Calculated properties

We ran DD-r2SCAN on Sn on Ga's site next to interstitial H in InGaZnO4 (space group P2/m) (with its cations ordered, net spin 1 μB at charge +1 and 0 μB at charge 0, in a metastable form at charge +1) (remark: one charge is never the lowest (negative U); the pair isn't bound at some charges) and found that its ε(0/+) − Ev is 1.82 eV and its Ec − ε(0/+) is 2.26 eV. We ran r2SCAN with spin–orbit coupling on Zr5Te4 (space group I4/m) (r2SCAN structure) and found that its (ρ₀λ)_a, constant mean free path is 25.2 ×10⁻¹⁶ Ω m², its ρ₀λ product along c (constant mean free path approximation) is 27.7 ×10⁻¹⁶ Ω m² and its ρ0λ from the directionally averaged conductivity in the constant-mean-free-path approximation is 26.0 ×10⁻¹⁶ Ω m². We ran RPBE//rev-vdW-DF2 on the reaction Ru(EtCp)(dmpd)* → Ru(dmpd)* + (EtCp)* on Ru(0001) precovered with 3.8 NH per nm² (1.59 nm² cell, dmpd: 2,4-dimethylpentadienyl) (remark: any barrier to entering the layer is left out; the saddle is mainly another motion than the bond's breaking) and found that its Ea,app (from the gas-phase reactant) is 2.48 eV. When an O atom (bonded to H and C) of intact adsorbed acetic acid on adsorbate-free β-Si₃N₄(0001) (coverage 0.67 per nm²) is calculated with HSE06 ΔSCF on r2SCAN+rVV10 geometries (remark: its lab check passed, but had no case like this; the surface is metastable, as it has a lower form; at best metastable, as a reacted form is lower), the EB(O 1s) (adsorbate-free surface E_vac = 0, calibrated to one experimental line) is 538.00 eV. When lanthanum-doped Hf₀.₅Zr₀.₅O₂, monoclinic P21/c polymorph, 6.25% cation-site substitution, 1.56% of O sites vacant as compensation (clamped to the polar phase's (001) plane at -2% biaxial strain, in its own lowest orientation, one quasi-random Hf15Zr15La2O63 cell) is calculated with r2SCAN+rVV10, the effective coordination number (ECN) of La is 5.9, the average length of bonds to La is 2.346 Å, the effective coordination number (ECN) of Hf is 6.6, the average length of bonds to Hf is 2.111 Å, the effective coordination number (ECN) of Zr is 6.5 and the average length of bonds to Zr is 2.122 Å. When the decomposition of chemisorbed or physisorbed HCHO to surface-bound CH₂ and O on Al/Ir-terminated IrAl(110) is calculated with RPBE//rev-vdW-DF2, the transition-state energy relative to the adsorbed reactant is 0.53 eV and the Ea,app (from the gas-phase reactant) is -0.06 eV. We ran LAK on r2SCAN geometries on an O atom (bonded to 4 In; 3.40 Å from the defect) at an O vacancy holding one H (charge -1; as H on metal; the missing O was bonded to 4 In; nearest metals In at 1.7 Å, In at 2.2 Å, In at 2.3 Å, In at 2.6 Å and In at 3.7 Å) in In-Ga-Zn oxide (amorphous, 5:1:6 metal atomic ratio) (remark: such values missed their lab check; a learned potential made the glass; it may ionize in a larger cell; metals trap two of the electrons, and in HSE06 such forms are almost never as stable as charge +1) and found that its ¹⁷O quadrupolar coupling constant C_Q is -1.27 MHz. We ran a mean-field microkinetic model on optB88-vdW//rev-vdW-DF2 (worse than guessing on published processes) on NiSi growth on Ni/Si-terminated NiSi(111) by thermal ALD with sequential pulses of Ni(iPr2DAD)2 and Si₃H₈ (doses: 10 Pa for 2 s then 100 Pa for 10 s, with 5 s purges, iPr-dad: 1,4-diisopropyl-1,4-diazabutadiene) (remark: this model missed its lab check; growth from the precursor alone may be false; the model has no sink for the precursor's carbon, so any that stays limits growth; no growth of NiSi, with solid Si3N4 favoured; that may be false, as this functional puts deposition too far uphill) and found that its net per-cycle Ni growth at 100 °C is 0.00 atoms/nm², its net per-cycle Si growth at 100 °C is 0.00 atoms/nm², its net per-cycle Ni growth at 300 °C is 0.00 atoms/nm² and its net per-cycle Si growth at 300 °C is 0.00 atoms/nm². We ran binary-encounter-Bethe (BEB) theory on Hartree-Fock orbitals with an ωB97M-V threshold on gaseous RuF(CO) (name: carbonylfluororuthenium) (remark: not checked against measurements; its ionization threshold is unsure; Hartree-Fock's electronic state may differ from DFT's) and found that its total electron-impact ionization cross section Q_ion(10 eV) is 0.0700 Å², its total electron-impact ionization cross section Q_ion(12 eV) is 0.367 Å², its total electron-impact ionization cross section Q_ion(15 eV) is 0.974 Å², its total electron-impact ionization cross section Q_ion(20 eV) is 2.47 Å², its total electron-impact ionization cross section Q_ion(30 eV) is 5.04 Å² and its total electron-impact ionization cross section Q_ion(50 eV) is 7.44 Å². We ran r2SCAN + T-matrix and Boltzmann transport on substitutional Ga on the B site in cubic boron arsenide (space group F-43m) (neutral, 1e20 defects/cm³) (remark: this method missed its lab check) and found that its average phonon-defect scattering rate at 1.5 THz due to the mass difference only is 0.16 ns⁻¹, its average phonon-defect scattering rate at 2 THz due to the mass difference only is 0.58 ns⁻¹, its average phonon-defect scattering rate at 3 THz due to the mass difference only is 5.0 ns⁻¹, its average phonon-defect scattering rate at 4 THz due to the mass difference only is 37 ns⁻¹, its average phonon-defect scattering rate at 6 THz due to the mass difference only is 23 ns⁻¹ and its average phonon-defect scattering rate at 8 THz due to the mass difference only is 14 ns⁻¹. When the gas-phase reaction PtCl2(PMe3)2 → PtCl(PMe3)2 + Cl is calculated with ωB97M(2)//PBE0-D3(BJ) (remark: not checked against measurements), the bond-breaking enthalpy at 298 K is 394.6 kJ mol⁻¹. We ran rev-vdW-DF2 on the reaction Ti(N(CH3)2)4* + H* → Ti(N(CH3)2)3* + HN(CH3)2* on Si-terminated C49-TiSi2(021) (axes a < c < b) (remark: this method puts whole depositions too far uphill) and found that its ΔE_rxn (species adsorbed separately) is -0.66 eV. When substitutional Sb on the Si site in 4H-silicon carbide (space group P6₃mc) (on the 2b site with 4 C neighbours at a mean 1.89 Å) is calculated with r2SCAN with HSE06 band edges + a hydrogenic model with r2SCAN's band mass (remark: the host's gap may be too narrow; this method missed its lab check), the ε(0/+) − Ev is 3.09 eV and the Ec − ε(0/+) is 0.05 eV. When Pd on Si's site in diamond cubic Si (space group Fd-3m) (net spin 0 μB at charge 0 and 1 μB at charge -1) is calculated with DD-r2SCAN (remark: the spin is unsure), the mass-weighted displacement ΔQ between charge states 0 and -1 is 2.74 amu^½ Å and the maximum atomic displacement between charge states 0 and -1 is 0.16 Å. We ran B3LYP-D4/C-PCM on the first transition state in the aqueous cleavage of the Ge-Si bond of Ge(OH)2F-SiH3 (a cluster model of SiGe) by OH⁻ (3 further explicit waters, etchant at 1 mol/L, associative path; at this point: Ge-O forms and H transfer) and found that its d(Ge–Si) for the bond to the leaving group is 2.383 Å, its imaginary-mode frequency νi (magnitude) is 869 cm-1, its incipient Ge–O bond length is 2.781 Å and its angle between the forming bond and the leaving-group bond is 73 degrees. We ran ωB97X-D3(BJ) on gaseous Ru(C2H4) (name: (ethylene)ruthenium) and found that its zero-point energy is 1.430 eV, its minimum harmonic frequency ω_min is 490 cm-1 and its largest harmonic wavenumber is 3174 cm-1. When the gas-phase reaction Ti(C5Me5)(OMe)3 + HF → TiF(OMe)3 + C5Me5H is calculated with PBE0-D3(BJ) (remark: not checked against measurements), the reaction enthalpy change, ΔH_rxn (298 K) is -37.5 kJ mol⁻¹ and the reaction entropy ΔSr (298 K, 1 bar) is 58 J/(mol K). We ran ωB97X-D3(BJ) on the gas-phase reaction MoOCl4 + SiH(OSiH3)3 → MoH(O)Cl3 + SiCl(OSiH3)3 (second reactant: a molecular model of a hydride; surface modeled: silica) and found that its Mo–Cl bond distance (reacting bond, first reactant) is 2.27 Å, its Mayer bond order in reactant 1 of the Mo–Cl bond involved in the reaction is 1.09, its atomic charge of Mo in the first reactant from Hirshfeld population analysis is 0.82 e, its second reactant's reacting Si–H bond length is 1.47 Å, its Mayer bond order of the second reactant's reacting silicon–hydrogen bond is 0.97 and its Hirshfeld atomic charge of Si at the reaction center in reactant 2 is 0.56 e. We ran r2SCAN on oxygen vacancy (V_O) in amorphous indium gallium oxide with In:Ga = 1:5 (180-atom sample no. 6) (remark: a learned potential made the glass; not checked against measurements; the RPA puts such levels lower in energy; corrected for the glass's own relaxation) and found that its thermodynamic (+2/0) level measured downwards from the conduction band minimum, with the site optimized separately for each charge state is -0.03 eV. When substitutional Se on the O site in sapphire (alumina) (net spin 0 μB at charge +4 and 1 μB at charge +3) is calculated with r2SCAN (remark: it has rearranged away from the named sites; one charge is never the lowest (negative U); an unsure charge correction), the mass-weighted displacement ΔQ between charge states +4 and +3 is 3.24 amu^½ Å and the maximum atomic displacement between charge states +4 and +3 is 0.31 Å. When O vacancy near the amorphous HfO₂/amorphous In₃GaZn₂O₈ interface (0.1 Å into the amorphous HfO2 from interface 1) is calculated with r2SCAN (remark: one site in one model; shallow levels aren't counted; a lower structure may be missing), the stable charge state across the a-In₃GaZn₂O₈ band gap is 2 e. We ran transition-state theory on r2SCAN+rVV10 on a single Ru atom adsorbed at a close-packed step of Mo(110) (remark: this method missed its lab check on barriers; the slab's magnetism may be an artefact) and found that its hop-over (roll-over) step-descent rate per path at 25 °C is 6.2e-11 s⁻¹, its hop-over (roll-over) step-descent rate per path at 100 °C is 2.2e-06 s⁻¹, its hop-over (roll-over) step-descent rate per path at 250 °C is 0.32 s⁻¹ and its hop-over (roll-over) step-descent rate per path at 400 °C is 240 s⁻¹. When a Cl atom (in ClSn; bonded to Sn, and to 2 Cu of the surface) of reacted SnCl4 (split into Cl2Sn (on Cu) and 2 × Cl (on Cu)) on bare (111)-oriented copper surface (coverage 1.14 per nm²) is calculated with r2SCAN ΔSCF on r2SCAN+rVV10 geometries (remark: its lab check passed, but had no case like this; other products may be lower), the Cl 2p3/2 binding energy (referenced to the Fermi level, calibrated to one measured line) is 198.28 eV. We ran r2SCAN+rVV10 on zinc blende GaN with Yb on 16.7% of the cation sites (stress-free, one quasi-random Ga40Yb8N48 cell) and found that its effective coordination number (ECN) of Ga is 4.0, its average length of bonds to Ga is 1.958 Å, its effective coordination number (ECN) of Yb is 4.0, its average length of bonds to Yb is 2.167 Å, its effective coordination number (ECN) of N is 3.8 and its average length of bonds to N is 1.978 Å. When a vacant Ga site in beta-gallium oxide (charge -3, on the Ga site with 4 O at 1.84 to 1.87 Å, atom: Ga with 6 O at 1.94 to 2.01 Å, part of the defect) is calculated with HSE06 ΔSCF on r2SCAN geometries (remark: such values missed their lab check, which had only other elements), the Ga 2p core-level binding energy shift relative to the average over Ga sites in the perfect crystal is -1.88 eV. We ran r2SCAN+rVV10 on anatase TiO2 with 1 Pb for Ti and 1 O vacancy in 16 formula units (lowest arrangement found, stress-free, space group Pm) (remark: not checked against measurements) and found that its ECN of Pb is 4.1, its maximum Pb displacement from the ideal position is 0.98 Å and its maximum O displacement from the ideal position is 0.31 Å. When a pair of neutral Ga and Pt atoms in vacuum (lowest electronic state found, relative to the separate atoms) is calculated with scalar-relativistic ωB97M-V (remark: not checked against measurements), the interaction energy ΔE_int at 0.8 Å is 488.0 eV and the interaction energy ΔE_int at 0.9 Å is 297.6 eV. When a pair made of substitutional F on the O site and O on the N site in sinoite (disilicon dinitride oxide) (in its lowest form at each charge) is calculated with DD-r2SCAN (remark: not checked against measurements), the relaxation volume in charge state -2 with the Fermi level at the valence band maximum is 5.2 Å3, the ΔV_rel (q = -2, EF = EC) is -15.1 Å3, the rate of change of the formation energy with equibiaxial tensile strain in (001), charge -2, Fermi level at the top of the valence band is 22 meV/% and the rate of change of formation energy with axial tensile strain, stress applied along [100] only, charge -2, electron chemical potential at the valence band maximum is -130 meV/%. When the reaction Mo(OH)Cl4* → MoOCl4* + H* on Si-terminated Mo3Si(110) is calculated with harmonic transition-state theory on r2SCAN+rVV10//rev-vdW-DF2 (remark: the same calculation in rev-vdW-DF2 missed its lab check on barriers), the log10 of the forward rate constant in s⁻¹ at 200 °C is 1.3, the log10 of the forward rate constant in s⁻¹ at 300 °C is 3.3, the log10 of the forward rate constant in s⁻¹ at 400 °C is 4.7 and the log10 of the reverse reaction rate per site in s⁻¹ at unit coverages and 300 °C is 4.7. We ran PBE0-D3(BJ) on gaseous PMe2(NEtMe) and found that its magnitude of the dipole moment is 1.36 D, its HOMO level is -6.25 eV, its theoretical ΔE_HOMO-LUMO is 6.04 eV, its zero-point energy (ZPE) is 489.5 kJ mol⁻¹, its absolute entropy at 298 K (standard state) is 412 J/(mol K) and its ω of the strongest IR band (harmonic) is 3123 cm-1. We ran rev-vdW-DF2 on the loss of one H atom from adsorbed CHNH to the Rh(111) surface, leaving HCN* and H* (remark: not checked against measurements) and found that its ΔE_rxn (species adsorbed separately) is 0.20 eV. When polar orthorhombic (Pca21) HfO2 with Ca on 6.25% of the cation sites and compensating vacancies on 3.12% of the O sites (stress-free, one quasi-random Hf30Ca2O62 cell, uniform polarization reversal with the polar and spacer layers swapping roles) is calculated with PBEsol (remark: not checked against measurements), the barrier height for polarization switching is 63.9 meV per formula unit, the energy of the switched state relative to the initial state, with the dopant sites unchanged is 44.6 meV per formula unit and the half of the polarisation reversal 2P_s along the c-axis is 47.0 μC/cm².